DFT results

According to DFT-r2SCAN, a neutral Sb vacancy in La3Rh6Sb5 (Pmmn) has a vacancy-induced change in total magnetic moment of 0.00 μ_B.
According to evGW0 from r2SCAN, lithium magnesium arsenide (LiMgAs) (F-43m, no. 216) has a smallest direct gap from eigenvalue self-consistent GW0 of 3.16 eV.
According to DFT-r2SCAN, hafnium nitride (Hf<sub>7</sub>N<sub>8</sub>) (P-1, no. 2) has a volumetric mass density of 12.41 g/cm³, a formation energy with respect to competing phases of -5 meV per atom, a cohesive energy (E<sub>coh</sub>) of 7.49 eV/atom and a N(E<sub>F</sub>) of 0.20 per eV per atom.
According to DFT-r2SCAN, titanium zinc nitride (Ti<sub>3</sub>ZnN) (Cmcm, no. 63) has an enthalpy of formation of -1.00 eV/atom.
According to r2SCAN+rVV10, the (101) surface of AgPN<sub>2</sub> (I-42d, no. 122) (remark: may be polar) has a surface energy σ of 1.83 J m-2.
According to DFT-r2SCAN, silver magnesium tin selenide (Ag<sub>2</sub>MgSnSe<sub>4</sub>) (I-42m, no. 121) has a shear modulus G of 13 GPa and a modulus of elasticity of 36 GPa.
At the DFT-r2SCAN level, the Mg-Au-In compound MgAuIn (F-43m, no. 216) shows a calculated band-gap energy of 0.00 eV.
According to r2SCAN+U, the (101) surface of CuMg2V2O8 (P21/c) has a cation-site NH<sub>3</sub> adsorption energy of -1.36 eV.
At the r2SCAN+D4 level, Nb<sub>2</sub>CS<sub>2</sub> (R-3m, no. 166) shows a volumetric mass density of 5.40 g/cm³, a formation energy with respect to competing phases of 38 meV per atom and a N(E<sub>F</sub>) of 0.31 per eV per atom.
At the DFT-r2SCAN level, trigonal Fe<sub>3</sub>B<sub>7</sub>O<sub>13</sub>I boracite shows a shear modulus G of 88 GPa and a modulus of elasticity of 220 GPa.
According to DFT-r2SCAN, nickel ruthenium germanide (Ni<sub>3</sub>RuGe<sub>4</sub>) (Pm, no. 6) has an enthalpy of formation of -0.27 eV/atom.
At the DFT-r2SCAN level, NaYPO<sub>4</sub>F (C2/m, no. 12) shows a calculated E<sub>g</sub>^dir of 6.51 eV.
At the DFT-r2SCAN level, the (010) surface of Sm-Cu-Tl compound Sm<sub>2</sub>Cu<sub>2</sub>Tl (Cmmm, no. 65) shows a r2SCAN energy change on adsorption of H<sub>2</sub>O without dissociation of -0.78 eV.
At the DFT-r2SCAN level, MgAlSiN3 (Cc) shows a net magnetization of 0.00 μB per atom.
According to r2SCAN+rVV10, SiTeS (P21/c) has a depth of the hole polaron level of 0.71 eV and an E<sub>ST</sub>(h⁺) of 0.202 eV.
According to the study of a defect (r2SCAN, against HSE06's band edges), niobium on the copper site (NbCu) in ZnCu<sub>2</sub>GeTeS<sub>3</sub> (Cm, no. 8) has a ΔH<sub>f</sub> of the defect at E<sub>F</sub> = E<sub>VBM</sub> + E<sub>g</sub>/2 in its most favorable growth limit of 3.45 eV.